First-principles data

barium monoferrite (BaFe₂S₄) by HSE => calculated direct band gap 2.726 eV, maximum site-projected spin moment 3.674 μ_B
BaCaSnF₈ (Cm) by r2SCAN+D3(BJ)-ATM => direction-averaged optical dielectric constant 2.171, mean long-wavelength refractive index 1.473
CuScSi₂O₆ (R32) by r²SCAN => frequency of the lowest Γ-point optical mode (negative values denote imaginary frequencies) -136.5 cm-1
TiZrBi (I4/mmm) by PET-OMAD-S (machine-learned potential) => bulk modulus B0 91 GPa
GaPSe₄ (P4̄2c) by HSEsol+SOC => calculated electronic band gap 2.42 eV
Al₄GeHfO₁₀ (Amm2) by r2SCAN+D3(BJ) => mh* (harmonic average over directions) 1.312 m_e
K₂H₂SSe (Pm) by GGA-PBEsol => polycrystalline shear wave velocity 1.479 km/s, Debye temperature ΘD from the average sound velocity 172.6 K
SrCdO₂ (R3̄m) by r²SCAN => density 6.431 g cm⁻³, avg. NN distance rNN 2.444 Å, lattice parameter a 3.531 Å, c-axis length 16.65 Å, ⟨d⟩ from the Sr site to its 6 NNs 2.512 Å
V2MoAl (Immm) by LDA => D(E) averaged from about 0.4 eV below to about 0.4 eV above EF 1.092 states/eV per atom
Mg3HgS4 (Cmmm) by HSEsol => calculated direct band gap 1.054 eV
α-arsenic, -3% uniaxial deformation along [112̄0], cell otherwise fixed by HISS => D(E) averaged from about 0.2 eV below to about 0.2 eV above EF 0.053 states/eV per atom
TiNbSi₂ (Immm) by r²SCAN => average volume per atom 15.1 Å^3/atom
MoVRuC (P3̄m1) by GGA-PBEsol (remark: without LO-TO splitting) => maximum zone-center phonon frequency (no LO-TO splitting) 684 cm-1
Mg₄VPAs₆ (Cm) by GGA-PBEsol => frequency of the lowest Γ-point optical mode (negative values denote imaginary frequencies) 26.02 cm-1
BiSO₃F (P2₁/m) by GGA-PBEsol => static k value 19.0
Al₂Se₅ (I4/m), uniaxial strain ∥ [100]: +1% by r²SCAN => calculated direct band gap 2.085 eV
ZrNi₄Ga (F4̄3m) by BEEF-vdW => D(E) averaged from about 0.2 eV below to about 0.2 eV above EF 0.861 states/eV per atom
ReIr₅ (Cmmm), +1.5% (001) biaxial strain by OFR2 => average volume per atom 14.4 Å^3/atom
antifluorite lithium telluride, -1.5% equibiaxial strain in (001), other strain components zero by r2SCAN+D3(BJ) (remark: without LO-TO splitting) => maximum zone-center phonon frequency (no LO-TO splitting) 330 cm-1
NbZn2Al (P4/mmm) by MS2 => D(E) averaged from about 0.2 eV below to about 0.2 eV above EF 0.232 states/eV per atom, Fermi velocity averaged over the Fermi surface 6.793 10⁵ m/s
Cs₂BaCd₂Se₄ (C2/m), uniaxial strain ∥ [100]: +2.4% by r²SCAN => static k value 10.1
SrAu2Sn2 (P21/m) by r²SCAN (remark: without LO-TO splitting) => maximum zone-center phonon frequency (no LO-TO splitting) 167 cm-1
SrMg₃La₂ (P4/mmm) by r²SCAN => D(E) averaged from about 0.2 eV below to about 0.2 eV above EF 0.865 states/eV per atom, directionally averaged bare plasma frequency 2.687 eV, free-carrier plasma energy in the ab plane 2.827 eV, intraband plasma frequency ωp (E ∥ c) 2.383 eV, ρ0λ averaged over transport directions 24.88 10⁻¹⁶ Ω m², basal-plane ρλ 23.09 10⁻¹⁶ Ω m²
Ba₃TiSn₂O₉ (P3̄m1) by PET-MAD-S 1.6 (machine-learned potential) => bulk modulus B0 160 GPa